Calculated properties

gaseous AlOI⁺, doublet, cation of: iodooxoaluminium by ωB97X-D3(BJ) -> harmonic wavenumber of normal mode 1 of 4 in order of increasing frequency 136 1/cm, harmonic wavenumber of normal mode 2 of 4 in order of increasing frequency 146 1/cm, harmonic wavenumber of normal mode 3 of 4 in order of increasing frequency 365 1/cm, harmonic wavenumber of normal mode 4 of 4 in order of increasing frequency 916 1/cm
H-terminated Si(001)-(2×1), band of the bend of SiH bonded to Ge and two Si (2 modes per cell) at the reacting site after the step H* + H* → H2(g) (with one atom from each of two neighbouring top atoms that aren't dimerised (SiH-H and GeH-H); each site atom also has an outer H), 2.4 nm² cell by DFT-PBEsol (remark: the product may have lower forms) -> harmonic freq. (intensity-weighted avg.) 586 1/cm
otherwise hydrogen-terminated Ge(110) surface, band of the Ge-H stretch of GeH bonded to three Ge (2 modes per cell) at the reacting site after the step AsH3(g) → AsH2* + H* (at two bonded surface atoms (bare Ge and bare Ge)), 1.4 nm² cell by r2SCAN+rVV10 (remark: the product may have lower forms) -> harmonic freq. (intensity-weighted avg.) 2044 1/cm, anharmonic wavenumber ν̃_anh (Morse approximation) 1962 1/cm, vibrational wavenumber in the harmonic approximation with hydrogen exchanged for deuterium 1455 1/cm
adsorbate-free Mo(110), band of the in-plane vibration of H bonded to three Mo (the higher in wavenumber of 2 such; one mode per cell) at the reacting site before the step Cl* + H* → HCl (earlier: HCl dissociates at a bond to H), 1.1 nm² cell by rev-vdW-DF2 (remark: such values missed their lab check in r2SCAN+rVV10) -> harmonic vibrational frequency 878 1/cm